First-principles data

## TiCrN2 (P4/mmm), (110) surface, 8.4 Å film
DFT (PBE) results
near-Fermi-level density of states (DOS, window half-width ≈ 0.2 eV): 0.391 states/eV per atom
electron spin polarization in an energy window around E_F: 21.37 %
maximum local spin moment: 2.332 μ_B

## cadmium oxide, (110) film, ~8 Å thick
DFT (PBEsol) results
remark: doubtful
thickness between the outermost atoms: 6.424 Å

## cubic Ge7C (P-43m)
DFT-LDA results
ΔH_f: 0.3 eV/atom

## orthorhombic Sn2SiGeO8 (Pmmm)
DFT (PBEsol) results
electron effective mass: 0.22 mₑ

## hexagonal close-packed lithium, point defect W_Li, 1/48 substitution
TPSS results
energy of substitution: 4.6 eV

## orthorhombic silver thiophosphate(100) slab (Pmn2_1), film thickness 7.5 Å
DFT (PBE) results
ionization potential (IP): 5.7 eV

## trigonal Al4Se3S (P3m1), point defect Ge_Al (site 3 of 4), 1/16 substitution
r2SCAN+D3(BJ) results
remark: doubtful
total magnetization of the cell: 0.099 μ_B
maximum local spin moment: 0.003 μ_B

## monoclinic Sn2Ge5Si (Pm)
PET-OMAD-S (machine-learned potential) results
ΔH_f: 0.1 eV/atom

## orthorhombic VWCo2Si2(010) slab (Pmc2_1), film thickness 20.4 Å
DFT (PBEsol) results
work function Φ: 4.5 eV

## CaF2-type cobalt disilicide, point defect Ga_Si, 1/16 substitution
DFT (PBE) results
near-Fermi-level density of states (DOS, window half-width ≈ 0.4 eV): 0.406 states/eV per atom

## rhombohedral CdBe3SSe3 (R3m), point defect N_S, 1/4 substitution
DFT-LDA results
computed widest gap in the density of states around E_F: 2.320 eV
computed ε(lowest unoccupied) − ε(highest occupied): 0.000 eV

## FeB-type titanium monosilicide(001) slab (Pnma), film thickness 5.0 Å
DFT (PBE) results
work function Φ: 4.3 eV

## rhombohedral ScInO3(11-20) slab (R3c), film thickness 8.0 Å
MACE-MPA-0 (machine-learned potential) results
surface energy: 1.3 J m-2

## Nb2CAs MAX phase (P63/mmc), neutral As-on-C antisite, 32-atom cell
r2SCAN meta-GGA results
near-Fermi-level density of states (DOS, window half-width ≈ 0.4 eV): 0.346 states/eV per atom

## Li2TaNbS6 (R3)
DFT (PBEsol) results
lattice parameter along the a axis: 6.151 Å
c-axis lattice parameter: 17.41 Å
mass per unit volume: 4.192 g/cm³
mean nearest-neighbour (NN) spacing: 2.378 Å
average distance from Li to its 6 nearest neighbors: 2.564 Å

## hexagonal palladium silicide
DFT (PBEsol) results
near-Fermi-level density of states (DOS, window half-width ≈ 0.2 eV): 0.224 states/eV per atom